{"formula": "Ge₅C₇", "sg": "Cm, #8", "case": "-2.25% biaxial strain in the (010) plane, other dimensions held", "xc": "PET-OMAD-S (machine-learned potential)", "ΔE vs. the undeformed cell [meV per atom]": 9.129, "average in-plane normal stress (+ tensile, − compressive) [GPa]": -5.591}
{"formula": "SnPbSTe", "sg": "Pmmn, #59", "case": "+1.2% uniaxial strain along [001]", "xc": "PET-OMat-S (machine-learned potential)", "lowest Γ-point phonon frequency excluding acoustic modes (imaginary reported as negative) [cm-1]": -41.99}
{"formula": "zinc monosulfide (ZnS)", "sg": "P6₃/mmc, #194", "xc": "PW91", "remark": "doubtful: it includes the strain energy of another functional's geometry", "total energy with respect to the R3m structure [meV per atom]": 342.6}
{"formula": "CoMoTi₂", "sg": "P2/m, #10", "xc": "EAM (force field)", "Voigt–Reuss–Hill shear modulus [GPa]": 49.16, "E_VRH [GPa]": 131.0, "isotropic Poisson ratio (VRH)": 0.332, "polycrystalline P-wave velocity [km s⁻¹]": 5.446, "polycrystalline shear wave velocity [km s⁻¹]": 2.729, "Debye temperature from elastic wave velocities [K]": 363.5}